First-principles data

* Sr2MgPt4Ge3 (P-4m2): DFT (r2SCAN) states at Fermi level with spin-orbit coupling 0.51 per eV per atom
* SrSiAs2 (I-42d): r²SCAN+rVV10 nearest neighbours (Si–As) 2.34 Å, nearest neighbours (Sr–As) 3.13 Å
* CsVS3 (P-1): r²SCAN+rVV10 electron density of states mass 7.8 m_e, effective density of conduction states at 300 K 5.5e+20 per cm³, distance to the next conduction band of its spin 0.02 eV, hole mass 2.2 m_e, hole density of states mass 3.5 m_e, effective density of valence states at 300 K 1.7e+20 per cm³
* CrSiPO (P4/nmm): DFT (r2SCAN) nearest neighbours (Cr–O) 2.03 Å, nearest neighbours (Si–P) 2.33 Å
* Bi2PdAuO6 (P2_1/c): DFT (r2SCAN) formation energy -0.75 eV/atom
* SrPtAl (Pnma): DFT (r2SCAN) mean Bader charge (Sr) 1.34 e, mean Bader charge (Pt) -2.63 e, mean Bader charge (Al) 1.29 e
* TlRa2Cu2CmO7 (Pmm2): DFT (r2SCAN) energy above hull 9 meV/atom, cohesive energy 4.74 eV/atom, density 9.48 g/cm³, net moment 0.00 μB per formula unit, formation energy with spin-orbit coupling -1.924 eV/atom
* BiCr(PO4)2 (P-3m1): r²SCAN+U electron density of states mass 6.6 m_e, effective density of conduction states at 300 K 4.3e+20 per cm³, distance to the next conduction band of its spin 0.11 eV, hole mass 6.2 m_e, hole density of states mass 10 m_e, effective density of valence states at 300 K 8.1e+20 per cm³
* HfAu6Zn5 (P2/m): DFT (r2SCAN) mean Bader basin volume (Hf) 12.8 Å³, mean Bader basin volume (Au) 20.8 Å³, mean Bader basin volume (Zn) 11.8 Å³
* RuIrZn (I4mm): DFT (r2SCAN) bulk modulus 231 GPa
* Ni2HfSnO6 (R3): r²SCAN+U shifted to the HSE06 gap refractive index at 589 nm (across c) 2.08, refractive index at 589 nm (along c) 2.05
* AgZr2F11 (Ibam): DFT (r2SCAN) volume 14.8 Å³/atom
* KNaCe2S4 (Imma): r²SCAN+rVV10 distance to the next valence band of its spin 0.00 eV, distance to the valence top of the other spin 2.21 eV
* KCdScBr6 (P-31c): r²SCAN+rVV10 energy above hull 25 meV/atom, cohesive energy 3.35 eV/atom, density 3.81 g/cm³
* Rb2YGaCl6 (R-3): r²SCAN+rVV10 energy above hull 82 meV/atom, cohesive energy 3.87 eV/atom, density 2.91 g/cm³
* La2FePt3Si4 (P-4m2): DFT (r2SCAN) nearest neighbours (Pt–Si) 2.44 Å, nearest neighbours (Fe–Si) 2.47 Å, nearest neighbours (La–Si) 3.26 Å